DFT results

rev-vdW-DF2 gives HfSnPtS6 [P-31m, trigonal] an electron effective mass of 0.88 electron masses.

PBEsol gives Cu2HgSnSSe3 [Cm, monoclinic] (-1.5% uniaxial strain along [001]) a calculated band gap of 0.00 eV.

WC predicts that Zn8S5Se2Te [P3m1, trigonal] has a calculated smallest direct gap of 0.227 eV.

PET-OMAD-S (machine-learned potential) predicts that Ca4ZnCu5In2 [Amm2, orthorhombic] (remark: without LO-TO splitting) has a highest zone-center phonon of 205 cm⁻¹.

GFN1-xTB (tight binding) gives NiCo3Si8 [Cmmm, orthorhombic] (-0.8% biaxial strain in the (001) plane) a volume of 13.8 Å³ per atom.

PBEsol predicts that Sc4SiS4 [Cc, monoclinic] has a formation energy of -1.48 eV per atom.

PBEsol predicts that Ca2IrNi3P4 [P-4m2] (at 16 GPa) has a density of states within about 0.2 eV of the Fermi level of 0.458 states/eV per atom.

HSEsol predicts that Zr5NbC5 [C2/m] (-0.75% uniaxial strain along [001]) has a calculated band gap of 0.00 eV.